Within PBEsol on r2SCAN geometries, one impact of a neutral 25 eV Ar atom on H-saturated Si(111) (one H per top Si) after 5.2 nm⁻² of exchange, F replacing H (at the instant of maximum force on the projectile, normal incidence onto a 0 K slab, aimed 0.1 Å from the highest Si, flight line 0.10 Å from H (1.5 Å above the top) and 0.10 Å from Si (at the top)) (remark: not checked against measurements; one trajectory, not a mean) is found to have a potential energy relative to the slab at rest and the projectile at infinity of 7.01 eV.

One impact of a neutral 25 eV Ar atom on fluorinated monoclinic HfO2(-111), with 18.3 F per nm², after 4.6 exchanges per nm² of O for 2 F (incident along the normal, aimed at a point 0.1 Å from the highest Hf atom, on a line that passes 1.35 Å from F 1.2 Å above the top and 1.67 Å from F 1.0 Å above the top, slab at 0 K, at the moment of the greatest force on the projectile) was studied in RPBE on r2SCAN geometries (remark: not checked against measurements; one trajectory, not a mean), where its potential energy relative to the slab at rest and the projectile at infinity equals 15.91 eV.

One impact of a neutral 25 eV Cl atom on rearranged a-Si3N4 slab with NH2 and NH species (at normal incidence, lateral offsets 1.12 Å from N (4.2 Å down from the top) and 0.41 Å from Si (5.2 Å down from the top), surface at 0 K, at F_max on the projectile) was studied in RPBE on r2SCAN geometries (remark: not checked against measurements; one trajectory, not a mean; a learned potential made the glass), where its potential energy relative to the slab at rest and the projectile at infinity equals 11.54 eV.

One impact of a neutral 25 eV Ar atom on initially bare Cu(111), after adding 9.1 Cl per nm² (incident along the normal, aimed at a point 0.1 Å from the highest Cu atom, on a line that passes 1.83 Å from Cl 1.6 Å above the top and 1.97 Å from Cl 1.6 Å above the top, slab at 0 K, at the moment of the greatest force on the projectile) was studied in RPBE on r2SCAN geometries (remark: not checked against measurements; one trajectory, not a mean), where its potential energy relative to the slab at rest and the projectile at infinity equals 12.97 eV.

One impact of a neutral 50 eV Ar atom on Cl/Si0.5Ge0.5(100)-(2×1) at a coverage of 1 Cl per dimer atom (normal-incidence trajectory aimed 0.1 Å off the highest atom (Cl), 0.10 Å from Cl at height 2.0 Å above the top and 0.75 Å from top-level Ge, slab at 0 K, at the moment the force on the projectile is greatest) was studied in r2SCAN+rVV10 on r2SCAN geometries (remark: not checked against measurements; one trajectory, not a mean), where its potential energy relative to the slab at rest and the projectile at infinity equals 26.45 eV.

Within r2SCAN+rVV10 on r2SCAN geometries, one impact of a neutral 50 eV Ar atom on bare (110) face of Mo (normal incidence, impact parameter 0.87 Å to a topmost Mo and 0.84 Å to a second Mo 2.1 Å below the top, T = 0 K, at maximum force on the projectile) (remark: not checked against measurements; one trajectory, not a mean) is found to have a potential energy relative to the slab at rest and the projectile at infinity of 25.00 eV.

One impact of a neutral 25 eV H atom on amorphous Al2O3 with no surface termination (at normal incidence, lateral offsets 0.79 Å from O (0.6 Å down from the top) and 0.88 Å from Al (1.2 Å down from the top), surface at 0 K, at F_max on the projectile) was studied in r2SCAN+rVV10 on r2SCAN geometries (remark: not checked against measurements; one trajectory, not a mean; a learned potential made the glass), where its potential energy relative to the slab at rest and the projectile at infinity equals 11.34 eV.

Within PBEsol on r2SCAN geometries, one impact of a neutral 50 eV Ar atom on bare (0001) face of Ru (normal incidence, impact parameter 0.77 Å to a topmost Ru and 1.30 Å to a second Ru 2.0 Å below the top, T = 0 K, at maximum force on the projectile) (remark: not checked against measurements; one trajectory, not a mean) is found to have a potential energy relative to the slab at rest and the projectile at infinity of 26.86 eV.

One impact of a neutral 5 eV H atom on 1L-WSe2 (incident along the normal, aimed at a point 0.1 Å from the highest W atom, on a line that passes 1.84 Å from Se at the top and 1.87 Å from Se at the top, slab at 0 K, at the moment of the greatest force on the projectile) was studied in RPBE on r2SCAN geometries (remark: not checked against measurements; one trajectory, not a mean), where its potential energy relative to the slab at rest and the projectile at infinity equals 5.24 eV.

Within r2SCAN+rVV10 on r2SCAN geometries, one impact of a neutral 35 eV Ar atom on single free-standing layer of hexagonal BN (incident along the normal, on a line that passes 0.71 Å from B at the top and 0.73 Å from N at the top, slab at 0 K, at the moment of the greatest force on the projectile) (remark: not checked against measurements; one trajectory, not a mean) is found to have a potential energy relative to the slab at rest and the projectile at infinity of 15.96 eV.

One impact of a neutral 25 eV Ar atom on GaN(0001), with three Cl for every four top Ga atoms (incident along the normal, aimed at a point 0.1 Å from the highest Ga atom, on a line that passes 1.78 Å from Cl 1.8 Å above the top and 1.85 Å from Cl 1.8 Å above the top, slab at 0 K, at the moment of the greatest force on the projectile) was studied in DFT (r2SCAN) (remark: not checked against measurements; one trajectory, not a mean), where its potential energy relative to the slab at rest and the projectile at infinity equals 10.87 eV.

One impact of a neutral 35 eV Ar atom on bare MgO(100) surface (incident along the normal, aimed at a point 0.1 Å from the middle of the widest gap between the top atoms, on a line that passes 1.40 Å from O at the top and 1.45 Å from Mg at the top, slab at 0 K, at the moment of the greatest force on the projectile) was studied in RPBE on r2SCAN geometries (remark: not checked against measurements; one trajectory, not a mean), where its potential energy relative to the slab at rest and the projectile at infinity equals 15.64 eV.

Within RPBE on r2SCAN geometries, one impact of a neutral 25 eV Ar atom on AlN(0001) with 0.75 ML NH2 and 0.25 ML NH3 on top Al sites (incident along the normal, on a line that passes 0.88 Å from H 0.5 Å above the top and 0.77 Å from H 0.3 Å above the top, slab at 0 K, at the moment of the greatest force on the projectile) (remark: not checked against measurements; one trajectory, not a mean) is found to have a potential energy relative to the slab at rest and the projectile at infinity of 9.56 eV.

Within RPBE on r2SCAN geometries, one impact of a neutral 25 eV He atom on bare (100) face of W (normal incidence, impact parameter 1.45 Å to a topmost W and 1.35 Å to a second W 1.5 Å below the top, T = 0 K, at maximum force on the projectile) (remark: not checked against measurements; one trajectory, not a mean) is found to have a potential energy relative to the slab at rest and the projectile at infinity of 19.80 eV.

Within DFT (r2SCAN), one impact of a neutral 50 eV Ar atom on bare TiN(100) surface (impacting along the normal, in-plane distances 0.63 Å from the uppermost N and 1.49 Å from Ti 0.2 Å below the top, at 0 K, when the force on the projectile peaks) (remark: not checked against measurements; one trajectory, not a mean) is found to have a potential energy relative to the slab at rest and the projectile at infinity of 22.59 eV.

One impact of a neutral 25 eV Ar atom on 1L-WS2 (incident along the normal, aimed at a point 0.1 Å from the highest W atom, on a line that passes 1.77 Å from S at the top and 1.80 Å from S at the top, slab at 0 K, at the moment of the greatest force on the projectile) was studied in r2SCAN+rVV10 on r2SCAN geometries (remark: not checked against measurements; one trajectory, not a mean), where its potential energy relative to the slab at rest and the projectile at infinity equals 18.16 eV.